First-principles data

Compound & Functional & Remark & Work of separation [J/m²] \\
\hline
Σ7 (111) twist grain boundary in fcc Ag & r2SCAN & not checked against measurements & 1.63 \\
(110) twin boundary in B20 CoSi & RPBE & not checked against measurements; a lower structure may exist; the cut leaves faces that lie above the crystal's plain ones & 3.19 \\
(213̄3) twin boundary in hcp Ti & RPBE & not checked against measurements; a lower structure may exist; may depend on the cell's size; the boundary is a wide layer & 3.08 \\
Σ9 (111)/(-1-15)[1-10] asymmetric tilt grain boundary in bcc Mo & PBEsol & not checked against measurements & 4.63 \\